First-principles data

Within transition-state theory on HSE06-D3(BJ)//r2SCAN+rVV10, the reaction O-H* + Ru(PhEt)(Et-chd) → O-Ru(PhEt)(Et-chd·H)* (Ru(PhEt)(Et-chd) = (1-ethyl-1,4-cyclohexadiene)(ethylbenzene)ruthenium) at a full inhibitor layer of bis(dimethylamino)dimethylsilane (bound by SiMe2(NMe2)2 + H* → SiC4H12N* + C2H7N; 2.1 per nm²), less one molecule per cell, on amorphous SiO2 with 4.1 OH per nm² (1.45 nm² cell, gas at 10 Pa) (remark: not checked against measurements; a spectator ligand has slipped on or left its metal; one patch of a glass that a learned potential made; the product can fall back, so it assumes a further step that takes 1 s; the reference layer relaxed to a lower form; the slab has a lower form; with estimated vibrations) is found to have a log10 of the net turnover frequency in s⁻¹ at 150 °C, neglecting competing reactions of -18.3, a log10 of the net turnover frequency in s⁻¹ at 250 °C, neglecting competing reactions of -18.0 and a log10 of the net turnover frequency in s⁻¹ at 350 °C, neglecting competing reactions of -17.7. the gas-phase dissociative ionization e⁻ + GeH2Me → GeHMe + H⁺ + 2 e⁻ was studied in ωB97M-V//ωB97X-D3(BJ) (remark: not checked against measurements), where its thermochemical threshold Eth(0 K) equals 15.76 eV. gaseous BCl2(NCO)⁺ (doublet, cation of: dichloro(isocyanato)borane) was studied in ωB97X-D3(BJ), where its central atom–ligand distance d(B–Cl) equals 1.780 Å, its R_B–N equals 1.334 Å, its ∠Cl–B–Cl equals 93 deg and its angle Cl-B-N equals 133 deg. Within r2SCAN+rVV10, the etch step *GaCl + *N + HF(g) + H2O(g) → *GaCl-F + *N-H + H2O(g) (HF splitting its H-F bond over GaCl and N, with H2O as the proton's relay) on GaN(0001), with three Cl for every four top Ga atoms (at a site where one N atom starts bonded to Ga at 1.93, Ga at 1.94, Ga at 1.95, Ga at 1.98 Å, 1.05 nm² cell) (remark: other bonds change too; the polar slab has an unscreened field; the saddle covers only a later part of the step) is found to have a zero-point vibrational energy correction to the barrier from the adsorbed state of -0.10 eV and a zero-point correction to the apparent activation barrier, measured from the separated reactants of 0.07 eV.